Simulation summary

crystal, space group, case, functional, remark, result
Al2VAsO8, "F-43m, No. 216", -, hybrid DFT (HSE06), -, highest zone-centre vibration of the computed cell 1034 cm⁻¹; energy of mixing from AlVO4 and AlAsO4 in the Fd-3m structure 1.112 meV/atom
Ti3VC2Ge2, "P3m1, No. 156", -, DFT (r2SCAN), -, phonon-limited resistivity at 300 K 38 μΩ cm
Hf2TiN, "P6_3/mmc, No. 194", -, DFT (LDA), -, energy of formation -1.1 eV/atom
HfAg2, "P6/mmm, No. 191", -, DFT (LDA), -, volume 17 Å³/atom
ordered CaCd0.5Zn0.5Se2, "R3m, No. 160", -, r2SCAN+D4, -, hole mass (harmonic mean over directions) 0.537 m_e
MnRuPtAl, "F-43m, No. 216", -, mBEEF, -, net moment 1.0 μB/atom
CrZnAl2, "I-4m2, No. 119", -, DFT (r2SCAN), "doubtful: a missing or small moment may come from starting with too little spin, or none", lowest optical phonon at the zone centre (negative if imaginary) 193.5 cm⁻¹
Hf3PtS3Se5, "P3m1, No. 156", -, DFT (LDA), doubtful: it includes the strain energy of another functional's geometry, energy of formation -1.3 eV/atom
Ta3Au, "Cmmm, No. 65", -, hybrid DFT (HSE06), -, density of states within about 0.2 eV of the Fermi level 0.615 states/eV per atom; mean Fermi velocity 5.281 10⁵ m/s
K2SrSnTe4, "I-42m, No. 121", under uniaxial strain of -1.5% in the [100] direction, DFT (r2SCAN), -, "energy relative to the unstrained cell 0.765 meV/atom; uniaxial stress, positive in tension -0.449 GPa"
MgZn3Hg2S5Se, Cm, -, DFT-PBEsol, -, hole mass (harmonic mean over directions) 0.258 m_e; shear modulus (Hill average) 22.15 GPa; Young's modulus (Hill average) 59.67 GPa; highest zone-centre vibration of the computed cell 350.8 cm⁻¹; energy of mixing from MgZn5S5Se and MgHg5S5Se in the Cm structure 11.26 meV/atom; Poisson's ratio (Hill average) 0.347
TiPtSi, F-43m, -, DD-r2SCANH, -, theoretical band gap 1.4 eV